{"compound": "carbon-doped oxide (SiCOH) with one CH3 per Si (amorphous Si22C22O33H66 model)", "system": "reaction Si-CH3 + CH3OH → Si-OCH3 + CH4 of one molecule with one Si-CH3 bond, at one 1.84 Å bond picked for a low transition state, with the attacked Si bonded to 3 O and 1 C, and the leaving C to 3 H and 1 Si at angles of 111°, 111° and 112° to the bond, with the molecule beside it, before it reacts", "method": "r2SCAN+rVV10", "remark": "the glass is a bond-switching model", "internuclear distance r between the attacked silicon and the leaving carbon [angstrom]": 1.83, "Si–O distance (attacked atom to the molecule's O) [angstrom]": 4.07, "O–H distance (O from the molecule, H the transferred atom) [angstrom]": 0.97, "distance of the transferred hydrogen atom from the leaving carbon atom [angstrom]": 3.46}
{"compound": "H-free a-SiO_xC_y with 9 at.% C (cell composition Si42C10O64)", "system": "reaction Si-C + H2S → Si-SH + H-C of one molecule with one Si-C bond, at one 1.88 Å bond picked as typical, with the attacked Si bonded to 2 O and 2 C, and the leaving C to 4 Si at angles of 87°, 109° and 139° to the bond, with the molecule beside it, before it reacts", "method": "r2SCAN+rVV10", "remark": "the glass is a bond-switching model", "internuclear distance r between the attacked silicon and the leaving carbon [angstrom]": 1.88, "Si–S distance (attacked atom to the molecule's S) [angstrom]": 4.40, "S–H distance (S from the molecule, H the transferred atom) [angstrom]": 1.34, "distance of the transferred hydrogen atom from the leaving carbon atom [angstrom]": 5.19}